## bare RuAl (110) substrate, Si atom (bonded to H and 3 Cl) of intact adsorbed SiHCl3, at a coverage of 1.00/nm²
RPBE ΔSCF on r2SCAN+rVV10 geometries results
remark: its lab check passed, but had no case like this; at best metastable, as a reacted form is lower
Si 2p3/2 binding energy (referenced to the Fermi level, calibrated to one measured line): 102.79 eV